First-principles data

With r2SCAN, we obtain for Lu$_{2}$Ni$_{2}$Al (space group Immm, #71) (remark: not checked against measurements) a ħ²ω_p² (Drude, E ∥ a) of 31.7 eV², a square of the intraband plasma energy along the b axis of 7.93 eV² and a c-axis Drude plasma energy squared of 16.8 eV².
With RPBE, we obtain for LuAlSi (space group Cmcm, #63) (remark: not checked against measurements) a ħ²ω_p² (Drude, E ∥ a) of 27.4 eV², a square of the intraband plasma energy along the b axis of 11.1 eV² and a c-axis Drude plasma energy squared of 18.8 eV².
Calculations on CaNiIn4 (space group Cmcm) with r²SCAN+SOC (remark: not checked against measurements) yield a ħ²ω_p² (Drude, E ∥ a) of 35.2 eV², a square of the intraband plasma energy along the b axis of 17.2 eV² and a c-axis Drude plasma energy squared of 23.6 eV².